Computed values

r2SCAN gives Ba₂LuPO₆ (Fm-3m) (+0.8% biaxial strain in the (001) plane) a lowest Γ-point phonon frequency excluding acoustic modes (imaginary reported as negative) of 136.9 cm^-1, an average ε_∞ of 4.160, a polarization-averaged long-wavelength refractive index of 2.039 and a birefringence (n_e − n_o) of -0.002.
MACE-MPA-0 (machine-learned potential) predicts that Mn2VO4 (C2/m) (remark: not the ground state) has a lowest Γ-point phonon frequency excluding acoustic modes (imaginary reported as negative) of 106.6 cm^-1.
r2SCAN gives Hf4AgCu (P4/mmm) a lowest Γ-point phonon frequency excluding acoustic modes (imaginary reported as negative) of 54.70 cm^-1.
PBEsol predicts that Li₃Ga (Fm-3m) (-2.4% biaxial strain in the (110) plane) has a lowest Γ-point phonon frequency excluding acoustic modes (imaginary reported as negative) of 210.0 cm^-1.
LDA predicts that LaNiBi (F-43m) (+3.6% shear strain between [001] and [110]) has a lowest Γ-point phonon frequency excluding acoustic modes (imaginary reported as negative) of 111.8 cm^-1.
HSE06 predicts that CdHgZn4S6 (P3m1) has a lowest Γ-point phonon frequency excluding acoustic modes (imaginary reported as negative) of 26.87 cm^-1.
PBEsol predicts that LuZr₃In₂ (P-3m1) has a lowest Γ-point phonon frequency excluding acoustic modes (imaginary reported as negative) of 62.54 cm^-1.
PET-OMat-S (machine-learned potential) gives InPSnS (R3m) a lowest Γ-point phonon frequency excluding acoustic modes (imaginary reported as negative) of 59.03 cm^-1.